Calculated properties

Compound	Space group	System	Method	Remark	Result
MoH$_2$Cl$_2$ + SiH$_4$ → MoH$_3$Cl + SiH$_3$Cl (gas-phase ligand exchange)	-	-	PBE0-D3(BJ) on a saddle from the learned potential OrbMol-v2	not checked against measurements; DFT didn't confirm this saddle	transition-state electronic energy relative to the separated reactants (triplet path) 34.7 kJ/mol
bare wurtzite ZnO(10$\bar{1}$0)	-	recoil ejection of O from the surface, O recoil of 7.89 eV, one trajectory, polar 25° from the outward normal, azimuth random among open directions, O outermost with 3 bonds to surface Zn atoms, 1.34 nm² cell, 0 K	r²SCAN molecular dynamics	-	magnetic moment within the O's atomic spheres (at 6.59 fs) 0.00 μB; magnetic moment within the O's atomic spheres (at 12.87 fs) 0.00 μB; magnetic moment within the O's atomic spheres (at 20.38 fs) 0.53 μB; magnetic moment within the O's atomic spheres (at 32.36 fs) 1.17 μB; magnetic moment within the O's atomic spheres (at 46.27 fs) 1.30 μB; magnetic moment within the O's atomic spheres (at 64.04 fs) 1.45 μB
tungstenite (tungsten disulfide)	P6$_3$/mmc, #194	C dopant on a S site next to a C dopant on a S site, 2H polytype, at the measured lattice, charge -1, D3h symmetry, local vibrational mode: the 3rd highest of 5, shared by the defect's C and C	RPBE	-	harmonic wavenumber 661 cm-1
osmium monosilicide	Pm$\bar{3}$m, #221	free-standing 1.46 nm thick (110) film, 7-monolayer film, J ∥ [1$\bar{1}$0], 300 K	r2SCAN meta-GGA	not checked against measurements	ballistic conductance per width (Fermi level shifted by -0.2 eV) 10.5 G₀/nm; ballistic conductance per width (Fermi level shifted by -0.1 eV) 9.02 G₀/nm; ballistic conductance per width (Fermi level shifted by +0.1 eV) 5.61 G₀/nm; ballistic conductance per width (Fermi level shifted by +0.2 eV) 5.36 G₀/nm
initially adsorbate-free Mo(110) slab with Cl added at an areal density of 10.7 nm⁻²	-	recoil ejection of Cl from the surface, primary knock-on atom Cl in the topmost position, 1 Cl–Mo bond to the slab, directed along the normal toward vacuum, 0.84 nm² cell, 0 K	r2SCAN meta-GGA	-	length of its Cl-Mo bond to the surface (before the kick) 2.38 Å; Bader charge of the kicked Cl (before the kick) -0.55 e; mean Bader charge of the Mo bonded to it (before the kick) 0.32 e
rhodium silicide	Pnma, #62	randomly placed interstitial C atoms, 6.0 defects per 100 lattice sites	DFT (PBEsol)	the interstitials may not be on their most stable site; a cell changed shape, which a film might not allow	typical distance from C to the nearest C 4.25 Å; typical distance from C to the nearest Rh 1.96 Å; typical distance from C to the nearest Si 1.87 Å; typical distance from Rh to the nearest Rh 2.81 Å; typical distance from Rh to the nearest Si 2.37 Å; typical distance from Si to the nearest Si 2.68 Å
interstitial Ga near the interface of amorphous SiO2 on amorphous InGaZnO4 (model 2)	-	2.3 Å into the amorphous SiO2 from interface 2, bonded to 5 O at charge +3, bonded to 1 O at charge +1	HISS	one site in one model; one charge is only metastable; not converged with the cell's size; an unsure charge correction; its depth differs with its charge; the same calculation in HSE06 missed its lab check	transition level above valence band of amorphous InGaZnO4 (+3/+2) 4.53 eV
OH-terminated amorphous HfO$_2$ (6.7 OH/nm²)	-	reaction O-H* + Ta(NtBu)(NEt2)3 → O-Ta(NtBu)(NEt2)2* + HNEt2 (first ligand exchange), surface supercell of 1.19 nm²	r²SCAN+rVV10	not checked against measurements; one patch of a glass that a learned potential made; other bonds change too	reaction energy (from the separated reactants to the separated products) -1.77 eV; reaction energy (from the separated reactants to the adsorbed products, before desorption) -2.50 eV; desorption energy of the gaseous product 0.73 eV
amorphous InGaZnO_x (In/Ga/Zn molar ratio 1/2/1)	-	O atom (bonded to 2 In and 2 Ga; 3.97 Å from the defect) at an O vacancy with one H 2.3 Å away (charge -1; as H on metal; the missing O was bonded to 1 In, 2 Ga and 1 Zn; the metals nearest to the vacant site are Ga at 1.6 Å, In at 1.7 Å, Ga at 2.5 Å, Zn at 2.6 Å and In at 3.7 Å)	r2SCAN meta-GGA	not checked against measurements; a learned potential made the glass; metals trap two of the electrons, and in HSE06 such forms are almost never as stable as charge +1; without the cell's charged background, about 0.2 eV higher per unit of positive charge; with the core hole its sign may differ	initial-state O 1s binding-energy shift (relative to its element's mean in the defect-free film) -0.21 eV; initial-state O 1s binding-energy shift (relative to the same atom without the defect) -0.17 eV
beta-silicon nitride	-	Os dopant on a Si site, charge -1, spin 1/2, about Cs symmetry, nucleus: Si with 4 N at 1.67 to 1.73 Å, 3.15 Å from the atom with the most spin	HSE06 hybrid DFT	-	net spin on the atom (in its Voronoi cell) 0.007 electrons; net s spin on the atom (in its PAW sphere) 0.001 electrons; net p spin on the atom (in its PAW sphere) 0.003 electrons; net d spin on the atom (in its PAW sphere) 0.002 electrons
amorphous In-Zn oxide (In:Zn = 1:5)	-	Zn atom (bonded to 4 O; 3.84 Å from the defect) at an O vacancy (charge 0; the missing O was bonded to 4 Zn; nearest metals Zn at 1.7 Å, Zn at 1.7 Å, Zn at 1.8 Å, Zn at 2.4 Å and Zn at 3.2 Å)	LAK on r²SCAN geometries	such values missed their lab check; a learned potential made the glass	quadrupole coupling C_Q of ⁶⁷Zn -24.5 MHz
short-circuited Ru(0001)/Hf$_{0.5}$Zr$_{0.5}$O$_2$(111)/Ru(0001) capacitor with a polar Pca2_1 film	-	6 cation planes thick, ordered alloy, hcp Ru strained to fit the film, abrupt single-domain model, polarization counted from cubic fluorite, with In in place of all the outermost cations and 1/2 O removed for each outermost cation at its top interface, polarized away from the top interface, at the interface that the polarization points away from	r²SCAN+rVV10	not checked against measurements; the film reconstructed here	areal density of contacts from the film's O to the electrode's Ru 15.5 per nm²; shortest length of contacts from the film's O to the electrode's Ru 1.99 Å; mean length of contacts from the film's O to the electrode's Ru 2.12 Å; areal density of contacts from the film's In to the electrode's Ru 17.7 per nm²; shortest length of contacts from the film's In to the electrode's Ru 2.73 Å; mean length of contacts from the film's In to the electrode's Ru 3.12 Å